carbon (Fd-3m, #227), Ag_C defect, charge +2, spin 1/2, about C3v symmetry, nucleus: C with 4 C at 1.52 to 1.55 Å, 2.25 Å from the atom with the most spin, mean of 3 alike / r²SCAN on HSE06 geometries (remark: in a test radical the isotropic part was over 25% off the all-electron value) / ¹³C Fermi contact term a 38.9 MHz / ¹³C anisotropic hyperfine parameter b (A∥ = a + 2b) 5.46 MHz
4H-silicon carbide (P63mc, #186), Al_Si-Mg_Si pair, 4H polytype, charge 0, spin 3/2, on the hexagonal site of Si and the quasi-cubic site of Si, about Cs symmetry, nucleus: C with 2 Si at 1.83 Å, 1 Al at 1.96 Å and 1 Mg at 2.10 Å, with the most spin / r²SCAN on HSE06 geometries (remark: in a test radical the isotropic part was over 25% off the all-electron value) / ¹³C Fermi contact term a 24.9 MHz / ¹³C anisotropic hyperfine parameter b (A∥ = a + 2b) 16.0 MHz